{"compound": "rock-salt MgO", "system": "Zr_Mg center, charge +1, spin 1/2, about D4h symmetry", "method": "DD-PBE0 on HSE06 geometries", "spin population summed over all Mg atoms [electrons]": 0.05, "spin population summed over all O atoms [electrons]": 0.26, "spin population summed over all Zr atoms [electrons]": 0.69}